DFT results

Ba2PdO3 (Immm), P substituting for O (next to 1 Pd), 1 in 15 by PBEsol -> lattice constant a 3.899 Å, lattice constant b 4.098 Å, lattice constant c 13.43 Å, mean distance from the doped site to its nearest neighbour 2.212 Å, change in volume per atom 3.999 %
BaCdSbF (P4/nmm, #129) by PBE+D3(BJ) -> calculated band gap 0.37 eV